DFT results

[PBEsol] Ca₁₂Si₃O₁₆(OH)₄ (P4/n, no. 85): enthalpy of formation = -2.78 eV/atom
[r2SCAN] Sr₄Ir₂O₉ (P321, no. 150): enthalpy of formation = -2.12 eV/atom
[r2SCAN] Sr₁₂GeAs₃N₄ (Pm, no. 6): enthalpy of formation = -0.98 eV/atom
[r2SCAN] Ta₈N₁₃ (C2/m, no. 12): enthalpy of formation = -1.24 eV/atom
[r2SCAN+D4] Bi₄GeSe₇ (P3̄m1, no. 164): enthalpy of formation = -0.39 eV/atom
[r2SCAN+rVV10] KTi₅O₄ (P6₃mc, no. 186): enthalpy of formation = -2.25 eV/atom
[r2SCAN] TaSbO₄F₂ (P3̄m1, no. 164): enthalpy of formation = -2.47 eV/atom
[HSEsol] Ge₂TeSe (R3m, no. 160): enthalpy of formation = -0.12 eV/atom
[r2SCAN] Na₃Sb₃O₆(AsO₄)₂ (P2₁/c, no. 14): enthalpy of formation = -1.65 eV/atom
[PBEsol] Cs₂CuInBi₂ (Ibam, no. 72): enthalpy of formation = -0.20 eV/atom
[r2SCAN+rVV10] (NH₄)₂Cd(NH₃)₂(C₂O₄)Cl₂ (P2/c, no. 13): enthalpy of formation = -0.78 eV/atom
[HSE06] RbAc₆P₅Te₂ (R3̄m, no. 166): enthalpy of formation = -1.68 eV/atom
[r2SCAN+rVV10] SrZnSb₂ (Pnma, no. 62): enthalpy of formation = -0.69 eV/atom
[r2SCAN+rVV10] TlAsO4 (I41/amd): enthalpy of formation = -1.13 eV/atom
[HSE06+D3] Cu₂CdSnTeSe₃ (Cm, no. 8): enthalpy of formation = -0.39 eV/atom
[r2SCAN+rVV10] TlAlO₃ (Pnma, no. 62): enthalpy of formation = -2.08 eV/atom
[r2SCAN] Ti₃Pt₂C₂ (R3̄m, no. 166): enthalpy of formation = -0.89 eV/atom
[r2SCAN] Mo₂ReSi₆ (Fmmm, no. 69): enthalpy of formation = -0.40 eV/atom
[r2SCAN] HgGaO₂ (P1̄, no. 2): enthalpy of formation = -1.39 eV/atom
[PBEsol] ScTi₅N₄ (P1̄, no. 2): enthalpy of formation = -1.68 eV/atom
[r2SCAN] Mo₉HgB₉ (Imma, no. 74): enthalpy of formation = -0.46 eV/atom
[r2SCAN] TaNbB4 (P6/mmm): enthalpy of formation = -0.72 eV/atom
[r2SCAN] SmBS3 (Pna21): enthalpy of formation = -1.46 eV/atom
[r2SCAN] Nb₄O₃N (Pm3̄n, no. 223): enthalpy of formation = -1.97 eV/atom
[r2SCAN+U] La₄Ni₃O₉ (Cmc2₁, no. 36): enthalpy of formation = -2.77 eV/atom
[HSE06] La3NbO7 (Pnma): enthalpy of formation = -3.42 eV/atom
[r2SCAN+rVV10] Mg₂GaSbN₄ (Pc, no. 7): enthalpy of formation = -0.63 eV/atom
[r2SCAN] Mo2N (P63/mmc): enthalpy of formation = -0.32 eV/atom; vs observed: Mo2N (phase not stated): formation enthalpy -19.5 kcal/mol (298 K)
[r2SCAN+rVV10] ZrSeS (P-31m): enthalpy of formation = -1.65 eV/atom
[r2SCAN] Ta₂Cr₃Os (P6₃/mmc, no. 194): enthalpy of formation = -0.07 eV/atom
[r2SCAN] Ni₇CuGe₂Si₂ (Pm, no. 6): enthalpy of formation = -0.33 eV/atom
[r2SCAN] Pb4Zr3TiO12 (I4mm): enthalpy of formation = -2.65 eV/atom